First-principles data

Q: What does PBEsol+DMFT give for monoclinic PtPdSe₄ (space group C2/m)?
A: The largest persistent d-electron local moment in the paramagnet is 0.057 μ_B, the highest instantaneous on-site magnetic moment of the d electrons is 0.953 μ_B and the mass enhancement factor is 1.028.

Q: What does PBEsol+DMFT give for tetragonal CrIr₂Rh (space group I4̄m2)?
A: The largest persistent d-electron local moment in the paramagnet is 1.153 μ_B and the highest instantaneous on-site magnetic moment of the d electrons is 2.338 μ_B.

Q: What does PBEsol+DMFT give for Cd substituting for Mo in D019 MoCo3 (space group P63/mmc) (1 in 6)?
A: The largest persistent d-electron local moment in the paramagnet is 0.407 μ_B and the highest instantaneous on-site magnetic moment of the d electrons is 1.781 μ_B.

Task: estimate the PBEsol+DMFT result for hexagonal BaFeO₃.
Answer: largest persistent d-electron local moment in the paramagnet 4.500 μ_B and highest instantaneous on-site magnetic moment of the d electrons 4.555 μ_B